{"formula": "fluorinated monoclinic HfO2(-111), with 18.3 F per nm²", "case": "ligand transfer F* + HBr → Br* + HF, which hands Br to a top Hf atom (originally bonded to 5 F and 3 O), 1.31 nm² cell", "xc": "RPBE//r²SCAN+rVV10", "remark": "not checked against measurements; a surface atom is also pulled from its site; other bonds change too; the product has a lower form; the starting site has a lower form; the surface is metastable, as it has a lower form", "reaction energy ΔE = E(separated products) − E(separated reactants) [eV]": -0.38, "reaction energy of the product desorption step [eV]": 0.19}
{"formula": "In2O3 in the amorphous state", "case": "O atom (bonded to 4 In; 3.36 Å from the defect) at an O vacancy holding one H (charge +1; as H on metal; the missing O was bonded to 4 In; nearest metals In at 2.3 Å, In at 2.4 Å, In at 2.5 Å, In at 2.5 Å and In at 3.0 Å)", "xc": "HSE06 on r²SCAN geometries", "remark": "such values missed their lab check; a learned potential made the glass", "oxygen-17 quadrupolar coupling C_Q [MHz]": 1.90}
{"formula": "gaseous YCl3", "case": "name: yttrium trichloride", "xc": "G0W0@ωB97X-D3(BJ)//ωB97X-D3(BJ)", "remark": "not checked against measurements", "E_B of occupied level 7 (numbered from the HOMO, degenerate levels grouped) [eV]": 34.3}
{"formula": "reaction Al(Me-amd)I* → Al(Me-amd)* + I* on Al/Cu-terminated η2-CuAl(001) (axes b < c < a)", "case": "Me-amd: N,N'-dimethylacetamidinate", "xc": "rev-vdW-DF2", "remark": "this method missed its lab check; the saddle has no imaginary mode on a rigid slab; the top lies below the separated reactants or products", "energy barrier for the surface reaction from the adsorbed initial state [eV]": 0.57}
{"formula": "wurtzite AlN", "sg": "P63mc", "case": "Ga on Al's site next to Li on Al's site, charge -1, spin 1/2, about Cs symmetry, nucleus: N with 3 Al at 1.82 to 1.84 Å and 1 Li at 1.95 Å, 3.36 Å from the atom with the most spin", "xc": "hybrid DFT (HSE06)", "¹⁴N isotropic hyperfine coupling constant [MHz]": 1.59, "¹⁴N dipolar HFCC A_dip (A∥ = A_iso + 2A_dip) [MHz]": 1.23, "¹⁴N quadrupole coupling constant e²qQ/h [MHz]": -0.62, "asymmetry of the EFG tensor": 0.60, "spin density integrated over the atom's Voronoi cell [electrons]": 0.021, "spin-up minus spin-down s occupation in the atom's PAW sphere [electrons]": 0.001}
{"formula": "zinc blende GaN with Li on 4.17% of the cation sites and P on 4.17% of the cation sites", "case": "stress-free, one quasi-random Ga44Li2P2N48 cell", "xc": "DFT-LDA", "remark": "not checked against measurements", "lattice constant a [Å]": 4.441}
{"formula": "indium gallium zinc oxide", "sg": "P2/m, No. 10", "case": "Li_Zn–Li_Zn complex, ordered cation arrangement, net magnetization 1 μB (q = +1), 0 μB (q = 0)", "xc": "hybrid DFT (HSE06)", "remark": "the carrier changes its orbital on the way; from an extrapolated curve; such barriers missed their lab check, and real ones can be far lower", "Marcus-theory energy barrier to electron capture, initial charge +1 [eV]": 0.40, "classical barrier to hole trapping by the defect in charge state 0, from configuration-coordinate curves [eV]": 0.14, "Marcus barrier for hole capture in charge state 0 [eV]": 0.13}
{"formula": "cubic yttrium sesquioxide", "case": "vanadium substituting for yttrium, Y site with 6 O ligands, mean bond length 2.28 Å, net spin moment 2 μB when the charge is 0 and 3 μB when it is -1", "xc": "DFT (r2SCAN)", "remark": "this method missed its lab check", "ε(0/1-) − E_v [eV]": 3.45, "E_c − ε(0/1-) [eV]": 1.22}
{"formula": "reaction Si2H6* + Cl* → SiH3SiH2* + HCl* on the Si/Ti-terminated Ti5Si3(0001) surface", "xc": "RPBE//rev-vdW-DF2", "remark": "not checked against measurements; the program warned about an electronic state", "energy change of the surface reaction, each species adsorbed on its own [eV]": 2.21}
{"formula": "bare W(110)", "case": "C atom (bonded to 3 H and C) of intact adsorbed butanal, coverage 0.88 per nm²", "xc": "r²SCAN on r²SCAN+rVV10 geometries", "Bader effective charge of carbon in the ground state [e]": 0.03}
{"formula": "film of HfO2 on SiO2-covered Si(110)", "case": "O atom (bonded to 3 Hf at 1.97 to 2.66 Å; 2.8 Å from the defect's centre; 2.5 Å into the amorphous HfO2 from the SiO2/HfO2 interface nearest the channel's upper face) at an O vacancy (charge 0; 2.9 Å into the amorphous HfO2 from the SiO2/HfO2 interface nearest the channel's upper face) in a stack", "xc": "PBEsol ΔSCF on HSE06 geometries", "remark": "atoms' shifts narrowly missed their lab check; one small model of the interface; includes this model's interface dipole", "final-state (screening) part of the O 1s shift relative to the mean line inside the amorphous SiO2 on the channel's upper face without the defect [eV]": -1.46}
{"formula": "hydroxylated α-cristobalite SiO2(101) (single silanols, 4.9 OH/nm²)", "case": "adsorbed product of the step O-La(C5H5)2* + O3 → O-La(C5H5)(C5H5O3)* (earlier: LaCp3 binds at O-H and loses Cp as CpH), θ = 0.61 nm⁻²", "xc": "r²SCAN on r²SCAN+rVV10 geometries", "remark": "the product may have lower forms", "adsorbate-induced vacuum level shift relative to the adsorbate-free surface [eV]": 0.15}